Computed values

HSE06 on r2SCAN geometries gives a Ga atom (bonded to 4 O at 1.83 to 1.91 Å) (the higher in coupling of 2 such) in indium gallium oxide (amorphous, 1 In per 2 Ga) (no defects, quench #3) (remark: such values missed their lab check; a learned potential made the glass) a ⁷¹Ga QCC (C_Q) of 25.6 MHz. r2SCAN predicts that a Ga atom (bonded to 4 O; 3.85 Å from the defect) at interstitial H (charge -1; as a hydroxyl; nearest metals Ga at 2.2 Å, Ga at 2.3 Å, Ga at 2.3 Å, Ga at 2.6 Å and Ga at 2.7 Å) in indium gallium oxide (amorphous, 1 In per 5 Ga) (remark: such values missed their lab check; a learned potential made the glass; metals trap two of the electrons, and in HSE06 such forms are almost never as stable as charge +1; includes a lasting rearrangement of the glass) has a ⁷¹Ga QCC (C_Q) of -16.3 MHz and a quadrupolar asymmetry parameter ηQ of 0.36. r2SCAN gives a Ga atom (bonded to 4 O; 2.56 Å from the defect) at interstitial H (charge -1; as a hydroxyl; nearest metals Zn at 2.5 Å, Ga at 2.5 Å, Ga at 2.6 Å, Ga at 2.6 Å and Ga at 2.8 Å) in amorphous Ga-Zn oxide (Ga:Zn = 5:1) (remark: such values missed their lab check; a learned potential made the glass; metals trap two of the electrons; the sign means little, as η is near 1) a ⁷¹Ga QCC (C_Q) of 18.0 MHz and a quadrupolar asymmetry parameter ηQ of 0.92. LAK on r2SCAN geometries gives a Ga atom (bonded to 5 O; to 6 O without the defect; 2.30 Å from the defect) at an O vacancy (charge 0; the missing O was bonded to 1 In, 2 Ga and 1 Zn; nearest metals Ga at 1.5 Å, Zn at 1.7 Å, Ga at 2.3 Å, In at 2.3 Å and Ga at 3.5 Å) in a-In–Ga–Zn–O with cation ratio In:Ga:Zn = 1:4:1 (remark: such values missed their lab check; a learned potential made the glass) a ⁷¹Ga QCC (C_Q) of 18.8 MHz. HSE06 on r2SCAN geometries predicts that a Ga atom (bonded to 5 O; 3.75 Å from the defect) at interstitial H (charge -1; as H on metal; nearest metals Ga at 1.5 Å, In at 2.3 Å, Ga at 3.4 Å, Ga at 3.7 Å and Zn at 3.8 Å) in a-In–Ga–Zn–O with cation ratio In:Ga:Zn = 3:2:1 (remark: such values missed their lab check; a learned potential made the glass; usually not the lowest form at this charge; includes a lasting rearrangement of the glass) has a ⁷¹Ga QCC (C_Q) of 13.9 MHz. LAK on r2SCAN geometries gives a Ga atom (bonded to 4 O; 3.97 Å from the defect) at an O vacancy (charge 0; the missing O was bonded to 2 Ga and 1 Zn; nearest metals Ga at 1.2 Å, Ga at 1.5 Å, Zn at 2.7 Å, Ga at 3.5 Å and Zn at 3.6 Å) in gallium zinc oxide (amorphous, 2 Ga per 1 Zn) (remark: such values missed their lab check; a learned potential made the glass; includes a lasting rearrangement of the glass) a ⁷¹Ga QCC (C_Q) of -17.9 MHz. LAK on r2SCAN geometries gives a Ga atom (bonded to 6 O; 3.67 Å from the defect) at an O vacancy holding one H (charge -1; as H on metal; the missing O was bonded to 2 In and 2 Ga; nearest metals In at 1.9 Å, Ga at 1.9 Å, Ga at 2.1 Å, In at 2.6 Å and Ga at 3.5 Å) in indium gallium oxide (amorphous, 2 In per 1 Ga) (remark: such values missed their lab check; a learned potential made the glass; metals trap two of the electrons, and in HSE06 such forms are almost never as stable as charge +1; the sign means little, as η is near 1) a ⁷¹Ga QCC (C_Q) of -16.5 MHz. LAK on r2SCAN geometries predicts that a Ga atom (bonded to 4 O; 3.01 Å from the defect) at interstitial H (charge +1; as a hydroxyl; nearest metals Ga at 2.4 Å, Ga at 2.5 Å, Ga at 3.0 Å, Ga at 3.1 Å and Ga at 3.2 Å) in amorphous Ga2O3 (remark: such values missed their lab check; a learned potential made the glass) has a ⁷¹Ga QCC (C_Q) of -16.7 MHz. LAK on r2SCAN geometries gives a Ga atom (bonded to 4 O; 3.87 Å from the defect) at interstitial H (charge -1; as H on metal; nearest metals Zn at 1.7 Å, Zn at 1.7 Å, Ga at 3.1 Å, Ga at 3.2 Å and Ga at 3.4 Å) in gallium zinc oxide (amorphous, 1 Ga per 1 Zn) (remark: such values missed their lab check; a learned potential made the glass; usually not the lowest form at this charge) a ⁷¹Ga QCC (C_Q) of -11.3 MHz. HSE06 on r2SCAN geometries gives a Ga atom (bonded to 4 O; to 5 O without the defect; 2.38 Å from the defect) at an O vacancy (charge 0; the missing O was bonded to 1 In, 1 Ga and 2 Zn; nearest metals Zn at 1.6 Å, Zn at 1.7 Å, In at 2.2 Å, Ga at 2.4 Å and Zn at 2.8 Å) in amorphous In-Ga-Zn oxide (In:Ga:Zn = 1:3:6) (remark: such values missed their lab check; a learned potential made the glass) a ⁷¹Ga QCC (C_Q) of 33.8 MHz. r2SCAN predicts that a Ga atom (bonded to 4 O at 1.83 to 1.89 Å) in amorphous InGaZnO4 cooled from the melt at 3 K/ps (no defects, quench #6) (remark: such values missed their lab check; a learned potential made the glass) has a ⁷¹Ga QCC (C_Q) of 12.6 MHz and a quadrupolar asymmetry parameter ηQ of 0.39. HSE06 on r2SCAN geometries predicts that a Ga atom (bonded to 5 O; 2.53 Å from the defect) at interstitial H (charge +1; as a hydroxyl; nearest metals Zn at 2.3 Å, Zn at 2.4 Å, Ga at 2.4 Å, Ga at 2.5 Å and In at 3.0 Å) in a-In–Ga–Zn–O with cation ratio In:Ga:Zn = 2:3:1 (remark: such values missed their lab check; a learned potential made the glass) has a ⁷¹Ga QCC (C_Q) of 22.2 MHz. HSE06 on r2SCAN geometries gives a Ga atom (bonded to 4 O; 3.62 Å from the defect) at an O vacancy holding one H (charge -1; as H on metal; the missing O was bonded to 1 In, 1 Ga and 1 Zn; nearest metals Zn at 1.7 Å, Ga at 1.9 Å, In at 2.6 Å, Ga at 3.0 Å and Ga at 3.4 Å) in a-In–Ga–Zn–O with cation ratio In:Ga:Zn = 1:2:1 (remark: such values missed their lab check; a learned potential made the glass; it may ionize in a larger cell; metals trap two of the electrons, and in HSE06 such forms are almost never as stable as charge +1; the sign means little, as η is near 1) a ⁷¹Ga QCC (C_Q) of -11.9 MHz. HSE06 on r2SCAN geometries gives a Ga atom (bonded to 4 O; 3.88 Å from the defect) at interstitial H (charge -1; as a hydroxyl; nearest metals Ga at 2.3 Å, Ga at 2.5 Å, In at 2.6 Å, Ga at 2.6 Å and In at 2.9 Å) in indium gallium oxide (amorphous, 1 In per 1 Ga) (remark: such values missed their lab check; a learned potential made the glass; metals trap two of the electrons, and in HSE06 such forms are almost never as stable as charge +1; includes a lasting rearrangement of the glass; the sign means little, as η is near 1) a ⁷¹Ga QCC (C_Q) of -13.4 MHz.